Within r2SCAN meta-GGA, AlGa2P3 (space group P63mc) is found to have a rigidity modulus of 55 GPa and a Young's modulus of 137 GPa.
B21N5O24 (space group C2) was studied in HSE06 hybrid DFT, where its calculated VBM–CBM gap equals 6.4 eV.
Within r2SCAN meta-GGA, C2Ta3Ti (space group Pm) is found to have an E_f of -0.6 eV/atom.
The (01-12) surface of La2LiMg3 (space group R-3m) was studied in r2SCAN meta-GGA, where its E_surf equals 0.8 J/m².